First-principles data

crystal, symmetry, system, method, result
lead aluminate (PbAl2O4), Ama2, "(120) surface, outermost layer half a layer of O, subsurface O and Al", r²SCAN, energy of occupied surface states above the valence band maximum 1.35 eV; offset of the empty surface band minimum below the bulk CBM 0.49 eV; mean in-plane tensile surface stress -1.0 N/m
layered perovskite Li2La2Ti3O10, -, "(103) surface, outermost layer half a layer of TiO, subsurface O", r²SCAN, energy of occupied surface states above the valence band maximum 0.88 eV; offset of the empty surface band minimum below the bulk CBM 0.21 eV; mean in-plane tensile surface stress 1.1 N/m
rubidium gold uranium selenide RbAuUSe3, Cmcm, "(010) surface, outermost layer half a layer of Rb, subsurface 2 Se", r2SCAN+rVV10, energy of occupied surface states above the valence band maximum 0.12 eV; mean in-plane tensile surface stress -0.1 N/m
N-niobium pentoxide, -, "(001) surface, outermost layer 3 O, subsurface O, 3 O and 4 Nb", r²SCAN, energy of occupied surface states above the valence band maximum 0.13 eV; mean in-plane tensile surface stress 2.7 N/m